Calculated properties

According to HSE, Zr at the Al position (Zr_Al) in α-alumina (space group R-3c, rhombohedral) (charge -1, spin 1, about C3 symmetry, nucleus: Al with 6 O at 1.82 to 2.01 Å, 3.45 Å from the atom with the most spin, mean of 3 alike) (remark: the isotropic part lacks core polarization) has a smallest-magnitude principal value of the ²⁷Al hyperfine tensor of 8.53 MHz, a principal ²⁷Al hyperfine coupling of second-largest magnitude of 8.68 MHz and an aluminum-27 A-tensor principal value with the largest magnitude of 10.5 MHz.